Q: What does HSE06 ΔSCF give for an O atom (bonded to 2 Al at 1.79 to 1.92 Å and 1 Zr at 2.22 Å; 1.0 Å into the amorphous Al2O3 from the interface) in a stack of o-Hf0.5Zr0.5O2(100)/a-Al2O3 heterostructure (remark: atoms' shifts narrowly missed their lab check; one small model of the interface; the alloy is an ordered stand-in; includes this model's interface dipole)?
A: The O 1s core-electron binding-energy shift ΔE_b against the site-averaged value inside orthorhombic Hf0.5Zr0.5O2 is 0.06 eV.

Q: What does rev-vdW-DF2 give for I abstraction from SiIN(C(CH3)(NCH(CH3)2))(CH(CH3)2)* by the Ni-terminated δ-Ni2Si(100) surface (axes b < a < c) to form SiN(C(CH3)(NCH(CH3)2))(CH(CH3)2)* + I* (remark: this method missed its lab check; the barrier may be too low, as DFT didn't follow the whole path)?
A: The activation energy from the adsorbed reactant is 0.05 eV.

Task: estimate the r2SCAN+rVV10 result for monoclinic (P21/c) ZrO2 with Se on 6.25% of the anion sites (stress-free, Zr32O60Se4 cell).
Answer: average low-frequency dielectric constant at constant strain 23.4, minimum principal static dielectric constant (clamped, constant strain) 19.0, middle eigenvalue of the static dielectric tensor at fixed strain 25.1 and largest principal low-frequency dielectric constant, clamped (fixed strain) 26.0

Q: What does transition-state theory on optB88-vdW//r2SCAN+rVV10 give for the reaction Ru(dmbd)(CO)3 → Ru(dmbd)(CO)2* + CO (Ru(dmbd)(CO)3 = tricarbonyl(2,3-dimethylbutadiene)ruthenium) on H-terminated Si(100)-(2×1), one H per surface dimer atom (10 Pa gas pressure, 1.18 nm² cell) (remark: r2SCAN+rVV10 missed its lab check on sticking probabilities; with estimated vibrations)?
A: The log10 of the net rate per site in s⁻¹ at 150 °C, ignoring competing reactions is -10.9, the log10 of the net rate per site in s⁻¹ at 250 °C, ignoring competing reactions is -8.9, the log10 of the net rate per site in s⁻¹ at 350 °C, ignoring competing reactions is -7.4 and the log10 of the net rate per site in s⁻¹ at 450 °C, ignoring competing reactions is -6.4.

Task: estimate the PBEsol + Landauer transport result for the asymmetric 22.6° grain boundary (13 -11 3)/(7 13 -9) (Σ13) in CsCl-type NiAl (remark: the same calculation in r2SCAN missed its lab check on pure metals' clean boundaries).
Answer: specific resistance 0.619 fΩ m², ⟨R⟩ for electrons impinging from the (13 -11 3) grain 39.0 %, ⟨R⟩ for electrons impinging from the (7 13 -9) grain 40.1 % and ballistic Landauer conductance per unit area 0.6387 ×10¹⁵ S/m²

Q: What does RPBE on rescaled rev-vdW-DF2 geometries give for phosphorus replacing one titanium atom 1.3 Å below the silicon-terminated (021) face of C49-TiSi2 (axes a < c < b, P relaxes off the site) (remark: the same calculation in rev-vdW-DF2 missed its lab check on pure metals; the real surface would probably be partly covered by its own adatoms; metastable, as the impurity lies lower away from the site; reference state: metastable, as a structure with a displaced host atom lies over 1 eV lower)?
A: The segregation energy E_seg with respect to the same type of site at a depth of 4.5 Å (negative if this site is favoured) is -2.11 eV.

Task: estimate the r2SCAN+rVV10 result for MoO2Cl2 adsorbed on a bare CoSi2(111) slab with a Si-Co-Si surface trilayer (non-dissociative adsorption, θ = 0.91 nm⁻²) (remark: partly dissociated, with a bond stretched by over 18%).
Answer: length of the shortest adsorbate-to-surface Mo-Co bond 2.51 Å, length of the shortest adsorbate-to-surface Mo-Si bond 2.53 Å, length of the shortest adsorbate-to-surface Cl-Si bond 2.15 Å, length of the shortest adsorbate-to-surface O-Co bond 1.98 Å, length of the shortest adsorbate-to-surface O-Si bond 1.67 Å and maximum change in Mo–Cl bond length upon adsorption 0.534 Å

Task: estimate the transition-state theory on r2SCAN+rVV10 result for the reaction C5H7O2* + H* → Hacac at a full inhibitor layer of acetylacetone (enol) (bound by Hacac + OH* → C5H7O2* + H2O; 2.8 per nm²) on wurtzite CoO(0001) with 5.7 bridging OH per nm² (a model of cobalt's native oxide) (1.40 nm² cell) (remark: this method missed its lab check on layers' densities and losses).
Answer: Arrhenius activation energy for the forward reaction (250 °C) 1.91 eV, log10(A/s⁻¹) for the forward reaction at 250 °C 12.8, log10 of the forward rate coefficient in s⁻¹ at 250 °C -5.6, log10 k_r (reverse reaction, k_r in s⁻¹) at 250 °C 9.6, Arrhenius activation energy of the gaseous product's desorption step, 250 °C 1.26 eV and log10(A_des / s⁻¹) for the gaseous product at 250 °C 18.3

Q: What does binary-encounter-Bethe (BEB) theory on Hartree-Fock orbitals with an ωB97M-V threshold give for gaseous SnH2(OMe2) (name: (dimethyl ether)dihydridotin) (remark: not checked against measurements)?
A: The total ionization cross section at an incident electron energy of 8 eV is 0.0541 Å², the total ionization cross section at an incident electron energy of 10 eV is 0.903 Å², the total ionization cross section at an incident electron energy of 12 eV is 1.91 Å², the total ionization cross section at an incident electron energy of 15 eV is 3.37 Å², the total ionization cross section at an incident electron energy of 20 eV is 5.95 Å² and the total ionization cross section at an incident electron energy of 30 eV is 9.56 Å².

Q: What does transition-state theory with Eckart tunneling on PW6B95-D3(BJ)//ωB97X-D3(BJ) give for the gas-phase insertion SiF4 + SiCl2 → SiCl2FSiF3 (remark: the same calculation in ωB97M-V missed its lab check on rates; may be far slower at low pressure)?
A: The log10 of the high-pressure-limit rate constant (cm³ molecule⁻¹ s⁻¹) at 100 °C is -24.0, the log10 of the high-pressure-limit rate constant (cm³ molecule⁻¹ s⁻¹) at 200 °C is -21.9, the log10 of the high-pressure-limit rate constant (cm³ molecule⁻¹ s⁻¹) at 300 °C is -20.5 and the log10 of the high-pressure-limit rate constant (cm³ molecule⁻¹ s⁻¹) at 400 °C is -19.5.

Task: estimate the HSE06-D3(BJ)//r2SCAN+rVV10 result for the reaction Ni(acnac)2* + 2 H* (on O) → Ni vacancy holding 2 H + Ni(acnac)2(g) (acnac = 4-iminopent-2-en-2-olate) at a top Ni atom (originally bonded to 5 O) on (100)-oriented NiO with a clean surface (periodic surface cell, 1.38 nm² in area) (remark: not checked against measurements).
Answer: etch product desorption energy 2.80 eV

Task: estimate the RPBE-D3//r2SCAN+rVV10 result for atomic N adsorbed on fluorinated α-Al2O3(0001), with 15.3 bridging F per nm² (0.73/nm² coverage) (remark: not checked against measurements).
Answer: adsorption energy E_ads (negative = exothermic) -0.07 eV and energy of adsorption from half an isolated N2 molecule 4.99 eV

Q: What does DD-r2SCAN give for Au on Al's site in wurtzite AlN (P63mc) (in its lowest form at each charge) (remark: not checked against measurements)?
A: The trap level E_t − E_v (-1/-2) is 3.28 eV, the shift per unit pressure of the (-1/-2) defect level measured from the valence band edge, E_T − E_V is 9 meV/GPa and the pressure coefficient of E_C − ε(-1/-2) is 35 meV/GPa.

Q: What does rev-vdW-DF2 give for the SiH4 adsorbate on Ru(0001) precovered with acetylacetonate (acac) at an areal density of 1.9 nm⁻² (1.59 nm² cell, acac: acetylacetonate) (remark: this method missed its lab check on clean surfaces; an adsorbed state may be short-lived; it may split as it lands)?
A: The E_ads (negative if bound) is -0.80 eV.

Task: estimate the r2SCAN+rVV10//rev-vdW-DF2 result for the reaction CH2C(OH)CHCO* → CH2C(O)CHCO* + H* on Ni(111) (remark: the same calculation in rev-vdW-DF2 missed its lab check).
Answer: activation energy from the adsorbed reactant 0.63 eV and apparent activation energy relative to the gas-phase reactant -2.15 eV

Task: estimate the DFT-r2SCAN result for an O atom (neighbours Zn at 1.99 Å (which has 3 O), In at 2.16 Å (5 O), Zn at 2.16 Å (4 O), In at 2.39 Å (6 O); 2.31 Å from the defect) at an O vacancy holding two H (charge +1; as two H on metals; the missing O was bonded to 2 In and 2 Zn; nearest metals Zn at 2.0 Å, In at 2.0 Å, Zn at 2.2 Å, In at 2.9 Å and Ga at 3.0 Å) in amorphous In-Ga-Zn oxide (In:Ga:Zn = 1:1:4) (remark: a learned potential made the glass; the structure isn't a minimum in HSE06; this form is never the stable one in HSE06).
Answer: l = 0 component of the spin population in the atom's PAW augmentation sphere 0.007 electrons and atomic p spin population (PAW sphere) 0.152 electrons